Computed values

## vacuum-separated Hf₀.₅Zr₀.₅O₂ (011) slab containing 16 cation layers and constructed from the monoclinic structure (space group P21/c), alternating Hf/Zr atomic layers, clean surfaces
r²SCAN+rVV10 results
remark: not checked against measurements
spacing between cation layers 7 and 8 (counted from the face with the higher vacuum level): 1.536 Å
spacing between cation layers 8 and 9 (counted from the face with the higher vacuum level): 2.145 Å
spacing between cation layers 9 and 10 (counted from the face with the higher vacuum level): 1.537 Å
spacing between cation layers 10 and 11 (counted from the face with the higher vacuum level): 2.146 Å
spacing between cation layers 11 and 12 (counted from the face with the higher vacuum level): 1.528 Å
spacing between cation layers 12 and 13 (counted from the face with the higher vacuum level): 2.162 Å